crystal & space group & system & method & computed bandgap [eV] \\
\hline
SnPtSe2S2 & - & sheet, +1.5% biaxial strain in its plane & HSE06@PBE & 1.56 \\
monoclinic ZrPtS₄ & P2/m, #10 & - & LDA & 0.46 \\